We ran DFT-HSE06 on Ga on the N site in hexagonal GaN (charge +1, spin 3/2, about C3v symmetry, nucleus: Ga with 4 N at 1.96 to 1.97 Å, 3.27 Å from the atom with the most spin) and found that its ⁶⁹Ga quadrupole coupling constant is 1.03 MHz, its asymmetry parameter of the electric-field-gradient (EFG) tensor is 0.00, its net spin within the atom's Voronoi cell is 0.004 electrons, its atomic s spin population ρ_s (PAW sphere) is -0.002 electrons, its local p-channel spin population (PAW-sphere projection) is -0.003 electrons and its d contribution to the site's PAW-sphere spin magnetisation is 0.001 electrons.